| crystal | space group | method | result | experiment |
|---|---|---|---|---|
| Be2Ge2As3P | C2, No. 5 | r2SCAN+rVV10 | ρ 4.57 g/cm³; decomposition energy (negative if stable) 3 meV atom⁻¹; cohesive energy per atom 3.84 eV atom⁻¹ | - |
| InAl7N8 | Cm, No. 8 | r2SCAN | ρ 3.92 g/cm³; decomposition energy (negative if stable) 46 meV atom⁻¹; cohesive energy per atom 5.51 eV atom⁻¹ | - |
| Nb2Se | C2/m | PBEsol | ρ 8.07 g/cm³; decomposition energy (negative if stable) -4 meV atom⁻¹; D(EF) 0.54 per eV per atom | - |
| KAlSb4 | Pnma | r2SCAN | ρ 4.53 g/cm³; decomposition energy (negative if stable) -32 meV atom⁻¹; cohesive energy per atom 2.76 eV atom⁻¹ | - |
| AgCoPO4 | P-1 | r2SCAN+U | ρ 5.30 g/cm³; decomposition energy (negative if stable) -7 meV atom⁻¹ | - |
| Tm2SnTe | R-3m | r2SCAN+rVV10 | ρ 8.49 g/cm³; decomposition energy (negative if stable) 10 meV atom⁻¹; D(EF) 0.16 per eV per atom | - |
| In4Sb3P | P-43m, No. 215 | r2SCAN+rVV10 | ρ 5.52 g/cm³; decomposition energy (negative if stable) 34 meV atom⁻¹; cohesive energy per atom 3.02 eV atom⁻¹ | - |
| Sr3MgSi2O8 | C2/c, No. 15 | r2SCAN | ρ 4.37 g/cm³; decomposition energy (negative if stable) -7 meV atom⁻¹; cohesive energy per atom 6.06 eV atom⁻¹ | - |
| Zr2CuGe4 | Cmcm, No. 63 | r2SCAN+rVV10 | ρ 7.46 g/cm³; decomposition energy (negative if stable) -6 meV atom⁻¹; cohesive energy per atom 5.21 eV atom⁻¹; D(EF) 0.27 per eV per atom | - |
| PtSi3P2 | P1, No. 1 | r2SCAN | ρ 5.51 g/cm³; decomposition energy (negative if stable) -61 meV atom⁻¹; cohesive energy per atom 4.87 eV atom⁻¹ | - |
| wurtsalt ZnZrN2 | P3m1 | rev-vdW-DF2 | ρ 6.22 g/cm³; decomposition energy (negative if stable) -36 meV atom⁻¹ | - |
| RbPd2Tl9 | P6/mmm, No. 191 | r2SCAN | ρ 10.12 g/cm³; decomposition energy (negative if stable) 3 meV atom⁻¹; cohesive energy per atom 2.43 eV atom⁻¹; D(EF) 0.35 per eV per atom | - |
| ZnSnSbP | Cc, No. 9 | r2SCAN+rVV10 | ρ 5.31 g/cm³; decomposition energy (negative if stable) 24 meV atom⁻¹; cohesive energy per atom 3.02 eV atom⁻¹ | - |
| NbTe5 | Cmcm | rev-vdW-DF2 | ρ 6.51 g/cm³; decomposition energy (negative if stable) 65 meV atom⁻¹; D(EF) 0.53 per eV per atom | - |
| SnP3 | R-3m, No. 166 | r2SCAN+rVV10 | ρ 4.21 g/cm³; decomposition energy (negative if stable) 5 meV atom⁻¹; cohesive energy per atom 3.57 eV atom⁻¹; D(EF) 0.22 per eV per atom | density 4.1 g/cm³ (273 K) |
| hexagonal Mn5Si3 | P63/mcm | r2SCAN | ρ 5.89 g/cm³; decomposition energy (negative if stable) -60 meV atom⁻¹; cohesive energy per atom 4.15 eV atom⁻¹; D(EF) 0.35 per eV per atom | density 6.02 g/cm³ (X-ray) |
| LuAlSi | Cmcm, No. 63 | r2SCAN | ρ 6.92 g/cm³; decomposition energy (negative if stable) -8 meV atom⁻¹; cohesive energy per atom 4.81 eV atom⁻¹; D(EF) 0.26 per eV per atom | - |
| Cu13Si2 | P-1, No. 2 | r2SCAN+rVV10 | ρ 8.56 g/cm³; decomposition energy (negative if stable) 27 meV atom⁻¹; cohesive energy per atom 4.25 eV atom⁻¹; D(EF) 0.27 per eV per atom | - |
| HfCoGa5 | P4/mmm, No. 123 | r2SCAN | ρ 8.88 g/cm³; decomposition energy (negative if stable) -20 meV atom⁻¹; cohesive energy per atom 3.96 eV atom⁻¹; D(EF) 0.32 per eV per atom | - |
| Sr2Ti6O13 | C2/m, No. 12 | r2SCAN | ρ 4.33 g/cm³; decomposition energy (negative if stable) 8 meV atom⁻¹; cohesive energy per atom 6.62 eV atom⁻¹ | - |
| ScPtCu2 | Pmmn, No. 59 | r2SCAN | ρ 10.46 g/cm³; decomposition energy (negative if stable) 47 meV atom⁻¹; cohesive energy per atom 4.99 eV atom⁻¹; D(EF) 0.40 per eV per atom | - |
| CaCu2Si2 | I4/mmm, No. 139 | r2SCAN | ρ 4.64 g/cm³; decomposition energy (negative if stable) -34 meV atom⁻¹; cohesive energy per atom 4.28 eV atom⁻¹; D(EF) 0.29 per eV per atom | - |
| Ni3Si4 | R-3m, No. 166 | r2SCAN | ρ 5.36 g/cm³; decomposition energy (negative if stable) 48 meV atom⁻¹; cohesive energy per atom 5.04 eV atom⁻¹; D(EF) 0.30 per eV per atom | - |
| Zr3AlC | Cmcm, No. 63 | r2SCAN | ρ 5.70 g/cm³; decomposition energy (negative if stable) 2 meV atom⁻¹; cohesive energy per atom 6.34 eV atom⁻¹; D(EF) 0.67 per eV per atom | - |